Computed values

Compound	Symmetry	Case	Method	Result
L10 PtZn	P4/mmm, no. 123	-	r2SCAN	plasma energy 7.6 eV; root mean square Fermi speed 1.23 ×10⁶ m/s; states of both spins at Fermi level 0.21 per eV per atom; electron phonon coupling lambda 0.16; transport electron phonon coupling 0.16; phonon energy below which half of the transport coupling lies 12 meV
double perovskite Sr2NdTaO6	-	-	r2SCAN	highest polar longitudinal frequency 678 cm-1
triclinic RhSi3P2	P1, no. 1	-	r2SCAN	powder d 93.0 pm/V; largest d with pump and harmonic polarised alike 216 pm/V; Miller ratio 0.024 pm/V
tetragonal AgGaGeO4	I-4, no. 82	600 K	r2SCAN	median free path (heat carriers) 5.5 nm; median speed (heat carriers) 1.8 km/s; median lifetime (heat carriers) 3.0 ps